Simulation summary

formula; space group; case; method; remark; result
Ir thermal ALD (CpIr(C2H4)2/purge/O2/purge/H2/purge) on Ir(111); -; doses: 10 Pa for 2 s then 100 Pa for 10 s then 100 Pa for 10 s, with 5 s purges; a mean-field microkinetic model on optB88-vdW//rev-vdW-DF2 (worse than guessing on published processes); "this model missed its lab check; the model has no sink for the precursor's carbon, so any that stays limits growth; self-limited growth"; net Ir growth per cycle (200 °C) 0.25 atoms/nm²
the gas-phase dissociation AlMe2(NC4H8) → AlMe2 + NC4H8; -; ligand: pyrrolidino; PBE0-D3(BJ)//ωB97X-D3(BJ); not checked against measurements; bond dissociation energy at 0 K 3.80 eV
aqueous cleavage of the Si-H bond of Si-H at a corner of a ten-atom cage cut from silicon and capped with H, as on a (111) face (a cluster model of silicon) by HF2⁻ with NH4⁺; -; 3 additional explicit water molecules, 1 M preassociated etchant, direct pathway without adduct formation; ωB97M-V/C-PCM//B3LYP-D4; "this method missed its lab check; the change with temperature is unreliable"; log10 of the Eyring rate per bond in s⁻¹ (80 °C, 1 mol/L of preassociated etchant) -8.3
elemental rhodium (Rh); Fm-3m; titanium atoms randomly occupying rhodium lattice sites, defect-to-lattice-site ratio 12.0:100; PBEsol; -; "density 11.7 g/cm³; volume change from the perfect crystal with as many sites (uncertain by 0.5 points or more) 1.3 %"